Simulation summary

free pair of neutral chromium and cesium atoms, lowest electronic state found, relative to the separate atoms by scalar-relativistic CCSD(T) (remark: not checked against measurements; less sure, as one determinant describes the pair poorly) -> interatomic potential energy U(r) at r = 3 Å -0.586 eV
free pair of neutral boron and oxygen atoms, lowest electronic state found, relative to the separate atoms by scalar-relativistic r²SCAN (remark: not checked against measurements) -> interatomic potential energy U(r) at r = 0.6 Å 67.11 eV, interatomic potential energy U(r) at r = 0.7 Å 30.40 eV, interatomic potential energy U(r) at r = 0.8 Å 10.16 eV, interatomic potential energy U(r) at r = 0.9 Å -0.561 eV, interatomic potential energy U(r) at r = 1 Å -5.879 eV
free pair of neutral scandium and bromine atoms, lowest electronic state found, relative to the separate atoms by scalar-relativistic r²SCAN (remark: not checked against measurements) -> interatomic potential energy U(r) at r = 0.6 Å 729.9 eV, interatomic potential energy U(r) at r = 0.7 Å 450.4 eV, interatomic potential energy U(r) at r = 0.8 Å 291.0 eV, interatomic potential energy U(r) at r = 0.9 Å 190.0 eV, interatomic potential energy U(r) at r = 1 Å 123.4 eV, interatomic potential energy U(r) at r = 1.1 Å 81.00 eV
an isolated pair of neutral N atoms, lowest electronic state found, relative to the separate atoms by scalar-relativistic Hartree-Fock (remark: not checked against measurements) -> interatomic potential energy U(r) at r = 0.05 Å 10186.7 eV, interatomic potential energy U(r) at r = 0.07 Å 6530.9 eV, interatomic potential energy U(r) at r = 0.1 Å 3929.0 eV, interatomic potential energy U(r) at r = 0.125 Å 2774.9 eV, interatomic potential energy U(r) at r = 0.15 Å 2040.3 eV, interatomic potential energy U(r) at r = 0.2 Å 1196.9 eV
free pair of neutral osmium and lead atoms, lowest electronic state found, relative to the separate atoms by scalar-relativistic MP2 (remark: not checked against measurements; lacks spin-orbit coupling, which matters here) -> interatomic potential energy U(r) at r = 1.2 Å 151.4 eV, interatomic potential energy U(r) at r = 1.3 Å 98.10 eV, interatomic potential energy U(r) at r = 1.4 Å 63.30 eV, interatomic potential energy U(r) at r = 1.5 Å 40.54 eV, interatomic potential energy U(r) at r = 1.6 Å 25.62 eV, interatomic potential energy U(r) at r = 1.8 Å 9.647 eV
an isolated pair of neutral Mg and Ba atoms, lowest electronic state found, relative to the separate atoms by scalar-relativistic ωB97M-V (remark: not checked against measurements) -> interatomic potential energy U(r) at r = 0.5 Å 1244.0 eV, interatomic potential energy U(r) at r = 0.6 Å 740.1 eV, interatomic potential energy U(r) at r = 0.7 Å 453.9 eV, interatomic potential energy U(r) at r = 0.8 Å 283.2 eV, interatomic potential energy U(r) at r = 0.9 Å 184.4 eV, interatomic potential energy U(r) at r = 1 Å 126.3 eV
free pair of neutral tellurium and bismuth atoms, lowest electronic state found, relative to the separate atoms by scalar-relativistic r²SCAN (remark: not checked against measurements; lacks spin-orbit coupling, which matters here) -> interatomic potential energy U(r) at r = 1.2 Å 161.9 eV, interatomic potential energy U(r) at r = 1.3 Å 107.3 eV, interatomic potential energy U(r) at r = 1.4 Å 71.88 eV, interatomic potential energy U(r) at r = 1.5 Å 48.28 eV, interatomic potential energy U(r) at r = 1.6 Å 32.20 eV, interatomic potential energy U(r) at r = 1.8 Å 13.29 eV
free pair of neutral lithium and silicon atoms, lowest electronic state found, relative to the separate atoms by scalar-relativistic MP2 (remark: not checked against measurements) -> interatomic potential energy U(r) at r = 0.05 Å 8691.8 eV, interatomic potential energy U(r) at r = 0.07 Å 5573.7 eV, interatomic potential energy U(r) at r = 0.1 Å 3339.6 eV, interatomic potential energy U(r) at r = 0.125 Å 2353.4 eV, interatomic potential energy U(r) at r = 0.15 Å 1735.8 eV, interatomic potential energy U(r) at r = 0.2 Å 1044.5 eV
free pair of neutral helium and selenium atoms, lowest electronic state found, relative to the separate atoms by scalar-relativistic LDA (remark: not checked against measurements) -> interatomic potential energy U(r) at r = 0.07 Å 8232.2 eV, interatomic potential energy U(r) at r = 0.1 Å 4821.9 eV, interatomic potential energy U(r) at r = 0.125 Å 3359.2 eV, interatomic potential energy U(r) at r = 0.15 Å 2441.7 eV, interatomic potential energy U(r) at r = 0.2 Å 1394.0 eV, interatomic potential energy U(r) at r = 0.25 Å 860.5 eV
free pair of neutral hydrogen and argon atoms, lowest electronic state found, relative to the separate atoms by scalar-relativistic CCSD(T) (remark: not checked against measurements) -> interatomic potential energy U(r) at r = 0.25 Å 313.4 eV, interatomic potential energy U(r) at r = 0.3 Å 224.4 eV, interatomic potential energy U(r) at r = 0.35 Å 165.0 eV, interatomic potential energy U(r) at r = 0.4 Å 122.8 eV, interatomic potential energy U(r) at r = 0.45 Å 91.98 eV, interatomic potential energy U(r) at r = 0.5 Å 69.21 eV
free pair of neutral zirconium and antimony atoms, lowest electronic state found, relative to the separate atoms by scalar-relativistic PBE0 (remark: not checked against measurements) -> interatomic potential energy U(r) at r = 0.8 Å 600.0 eV, interatomic potential energy U(r) at r = 0.9 Å 373.6 eV, interatomic potential energy U(r) at r = 1 Å 243.0 eV, interatomic potential energy U(r) at r = 1.1 Å 162.6 eV, interatomic potential energy U(r) at r = 1.2 Å 110.3 eV, interatomic potential energy U(r) at r = 1.3 Å 74.43 eV
free pair of neutral strontium and cesium atoms, lowest electronic state found, relative to the separate atoms by scalar-relativistic MP2 (remark: not checked against measurements) -> interatomic potential energy U(r) at r = 2.8 Å 2.299 eV, interatomic potential energy U(r) at r = 3 Å 1.650 eV, interatomic potential energy U(r) at r = 3.25 Å 1.055 eV, interatomic potential energy U(r) at r = 3.5 Å 0.633 eV, interatomic potential energy U(r) at r = 3.75 Å 0.353 eV, interatomic potential energy U(r) at r = 4 Å 0.181 eV
an isolated pair of neutral Na and Ba atoms, lowest electronic state found, relative to the separate atoms by scalar-relativistic LDA (remark: not checked against measurements) -> interatomic potential energy U(r) at r = 0.5 Å 1142.2 eV, interatomic potential energy U(r) at r = 0.6 Å 675.6 eV, interatomic potential energy U(r) at r = 0.7 Å 413.9 eV, interatomic potential energy U(r) at r = 0.8 Å 254.6 eV, interatomic potential energy U(r) at r = 0.9 Å 160.9 eV, interatomic potential energy U(r) at r = 1 Å 106.1 eV
free pair of neutral hydrogen and phosphorus atoms, lowest electronic state found, relative to the separate atoms by scalar-relativistic PBE0 (remark: not checked against measurements) -> interatomic potential energy U(r) at r = 0.05 Å 3137.3 eV, interatomic potential energy U(r) at r = 0.07 Å 2019.7 eV, interatomic potential energy U(r) at r = 0.1 Å 1217.4 eV, interatomic potential energy U(r) at r = 0.125 Å 861.5 eV, interatomic potential energy U(r) at r = 0.15 Å 636.9 eV, interatomic potential energy U(r) at r = 0.2 Å 382.4 eV
free pair of neutral nitrogen and xenon atoms, lowest electronic state found, relative to the separate atoms by scalar-relativistic ωB97M-V (remark: not checked against measurements) -> interatomic potential energy U(r) at r = 1.8 Å 2.766 eV, interatomic potential energy U(r) at r = 2 Å 2.099 eV, interatomic potential energy U(r) at r = 2.2 Å 1.509 eV, interatomic potential energy U(r) at r = 2.4 Å 0.826 eV, interatomic potential energy U(r) at r = 2.6 Å 0.426 eV, interatomic potential energy U(r) at r = 2.8 Å 0.203 eV
free pair of neutral ruthenium and lead atoms, lowest electronic state found, relative to the separate atoms by scalar-relativistic PBE0 (remark: not checked against measurements) -> interatomic potential energy U(r) at r = 0.4 Å 8102.7 eV, interatomic potential energy U(r) at r = 0.45 Å 5657.6 eV, interatomic potential energy U(r) at r = 0.5 Å 4068.6 eV, interatomic potential energy U(r) at r = 0.6 Å 2258.4 eV, interatomic potential energy U(r) at r = 0.7 Å 1307.5 eV, interatomic potential energy U(r) at r = 0.8 Å 772.2 eV
free pair of neutral aluminum and rhodium atoms, lowest electronic state found, relative to the separate atoms by scalar-relativistic PBE0 (remark: not checked against measurements) -> interatomic potential energy U(r) at r = 1.1 Å 57.83 eV, interatomic potential energy U(r) at r = 1.2 Å 34.80 eV, interatomic potential energy U(r) at r = 1.3 Å 20.49 eV, interatomic potential energy U(r) at r = 1.4 Å 11.52 eV, interatomic potential energy U(r) at r = 1.5 Å 5.851 eV, interatomic potential energy U(r) at r = 1.6 Å 2.247 eV
free pair of neutral carbon and titanium atoms, lowest electronic state found, relative to the separate atoms by scalar-relativistic ωB97M-V (remark: not checked against measurements) -> interatomic potential energy U(r) at r = 0.8 Å 58.81 eV, interatomic potential energy U(r) at r = 0.9 Å 31.97 eV, interatomic potential energy U(r) at r = 1 Å 16.22 eV, interatomic potential energy U(r) at r = 1.1 Å 7.164 eV, interatomic potential energy U(r) at r = 1.2 Å 1.940 eV, interatomic potential energy U(r) at r = 1.3 Å -1.043 eV
free pair of neutral yttrium and lutetium atoms, lowest electronic state found, relative to the separate atoms by scalar-relativistic LDA (remark: not checked against measurements) -> interatomic potential energy U(r) at r = 0.8 Å 560.5 eV, interatomic potential energy U(r) at r = 0.9 Å 343.7 eV, interatomic potential energy U(r) at r = 1 Å 213.5 eV, interatomic potential energy U(r) at r = 1.1 Å 134.9 eV, interatomic potential energy U(r) at r = 1.2 Å 87.07 eV, interatomic potential energy U(r) at r = 1.3 Å 56.11 eV
free pair of neutral potassium and zinc atoms, lowest electronic state found, relative to the separate atoms by scalar-relativistic ωB97M-V (remark: not checked against measurements) -> interatomic potential energy U(r) at r = 3 Å 0.175 eV, interatomic potential energy U(r) at r = 3.25 Å 0.038 eV
free pair of neutral phosphorus and ruthenium atoms, lowest electronic state found, relative to the separate atoms by scalar-relativistic CCSD(T) (remark: not checked against measurements) -> interatomic potential energy U(r) at r = 1.1 Å 60.92 eV, interatomic potential energy U(r) at r = 1.2 Å 36.43 eV, interatomic potential energy U(r) at r = 1.3 Å 21.10 eV, interatomic potential energy U(r) at r = 1.4 Å 11.41 eV, interatomic potential energy U(r) at r = 1.5 Å 5.251 eV, interatomic potential energy U(r) at r = 1.6 Å 1.420 eV
free pair of neutral yttrium and indium atoms, lowest electronic state found, relative to the separate atoms by scalar-relativistic PBE0 (remark: not checked against measurements) -> interatomic potential energy U(r) at r = 0.3 Å 11217.3 eV, interatomic potential energy U(r) at r = 0.35 Å 7698.7 eV, interatomic potential energy U(r) at r = 0.4 Å 5348.9 eV, interatomic potential energy U(r) at r = 0.45 Å 3786.6 eV, interatomic potential energy U(r) at r = 0.5 Å 2773.2 eV, interatomic potential energy U(r) at r = 0.6 Å 1597.4 eV
free pair of neutral argon and iron atoms, lowest electronic state found, relative to the separate atoms by scalar-relativistic Hartree-Fock (remark: not checked against measurements) -> interatomic potential energy U(r) at r = 0.2 Å 8930.6 eV, interatomic potential energy U(r) at r = 0.25 Å 5589.4 eV, interatomic potential energy U(r) at r = 0.3 Å 3655.0 eV, interatomic potential energy U(r) at r = 0.35 Å 2460.6 eV, interatomic potential energy U(r) at r = 0.4 Å 1708.0 eV, interatomic potential energy U(r) at r = 0.45 Å 1228.7 eV
free pair of neutral palladium and tin atoms, lowest electronic state found, relative to the separate atoms by scalar-relativistic r²SCAN (remark: not checked against measurements) -> interatomic potential energy U(r) at r = 0.35 Å 8813.3 eV, interatomic potential energy U(r) at r = 0.4 Å 6076.7 eV, interatomic potential energy U(r) at r = 0.45 Å 4387.8 eV, interatomic potential energy U(r) at r = 0.5 Å 3266.1 eV, interatomic potential energy U(r) at r = 0.6 Å 1862.4 eV, interatomic potential energy U(r) at r = 0.7 Å 1065.8 eV